Simulation summary

L12 HfAl3 (Pm-3m) was studied in DFT-r2SCAN, where its mean on site force constant (Hf) equals 186 N/m and its mean on site force constant (Al) equals 115 N/m.
Within r2SCAN+rVV10, Bi<sub>2</sub>Hg<sub>3</sub>S<sub>2</sub>Cl<sub>8</sub> (C2/m) is found to have a mean on site force constant (Bi) of 117 N/m, a mean on site force constant (Hg) of 118 N/m, a mean on site force constant (S) of 162 N/m and a mean on site force constant (Cl) of 53 N/m.
sodium hexafluorotitanate (Na<sub>2</sub>TiF<sub>6</sub>) (P321) was studied in DFT-r2SCAN, where its mean on site force constant (Na) equals 57 N/m, its mean on site force constant (Ti) equals 519 N/m and its mean on site force constant (F) equals 128 N/m.
Within DFT-r2SCAN, Cs<sub>2</sub>CdV<sub>2</sub>O<sub>6</sub>Cl<sub>2</sub> (Cm) is found to have a mean on site force constant (Cs) of 28 N/m, a mean on site force constant (Cd) of 100 N/m, a mean on site force constant (V) of 804 N/m, a mean on site force constant (O) of 259 N/m and a mean on site force constant (Cl) of 38 N/m.
Zr3O (R32) was studied in DFT-r2SCAN, where its mean on site force constant (Zr) equals 171 N/m and its mean on site force constant (O) equals 161 N/m.
Ga3PSe3 (Pmn21) was studied in DFT-r2SCAN, where its mean on site force constant (Ga) equals 160 N/m, its mean on site force constant (P) equals 202 N/m and its mean on site force constant (Se) equals 130 N/m.
ZnNiFe<sub>4</sub>O<sub>8</sub> (R3m) was studied in r2SCAN+U, where its mean on site force constant (Zn) equals 159 N/m, its mean on site force constant (Ni) equals 176 N/m, its mean on site force constant (Fe) equals 249 N/m and its mean on site force constant (O) equals 198 N/m.
Within DFT-r2SCAN, BaZrGe<sub>2</sub>O<sub>7</sub> (C2) is found to have a mean on site force constant (Ba) of 143 N/m, a mean on site force constant (Zr) of 347 N/m, a mean on site force constant (Ge) of 563 N/m and a mean on site force constant (O) of 241 N/m.
Within r2SCAN+rVV10, Ca<sub>2</sub>CdAs<sub>2</sub> (Cmc2<sub>1</sub>) is found to have a mean on site force constant (Ca) of 71 N/m, a mean on site force constant (Cd) of 93 N/m and a mean on site force constant (As) of 102 N/m.
ZnTe6O13 (R-3) was studied in DFT-r2SCAN, where its mean on site force constant (Zn) equals 103 N/m, its mean on site force constant (Te) equals 392 N/m and its mean on site force constant (O) equals 193 N/m.
Within r2SCAN+rVV10, ZnGaAlTeSe<sub>3</sub> (P1) is found to have a mean on site force constant (Zn) of 93 N/m, a mean on site force constant (Ga) of 151 N/m, a mean on site force constant (Al) of 164 N/m, a mean on site force constant (Te) of 131 N/m and a mean on site force constant (Se) of 132 N/m.
Within r2SCAN+rVV10, Ag6SnTe4 (Fmm2) is found to have a mean on site force constant (Ag) of 41 N/m, a mean on site force constant (Sn) of 50 N/m and a mean on site force constant (Te) of 74 N/m.
HfS3 (P21/m) was studied in r2SCAN+rVV10, where its mean on site force constant (Hf) equals 242 N/m and its mean on site force constant (S) equals 157 N/m.
Sr<sub>6</sub>BiFe(BO<sub>3</sub>)<sub>6</sub> (R-3) was studied in r2SCAN+U, where its mean on site force constant (Sr) equals 112 N/m, its mean on site force constant (Bi) equals 190 N/m, its mean on site force constant (Fe) equals 249 N/m, its mean on site force constant (B) equals 612 N/m and its mean on site force constant (O) equals 291 N/m.
Na2Al2Si3O10·2H2O (Fdd2) was studied in DFT-r2SCAN, where its mean on site force constant (Na) equals 54 N/m, its mean on site force constant (Al) equals 482 N/m, its mean on site force constant (H) equals 276 N/m, its mean on site force constant (Si) equals 777 N/m and its mean on site force constant (O) equals 393 N/m.
RbNdO2 (R-3m) was studied in DFT-r2SCAN, where its mean on site force constant (Rb) equals 45 N/m, its mean on site force constant (Nd) equals 201 N/m and its mean on site force constant (O) equals 107 N/m.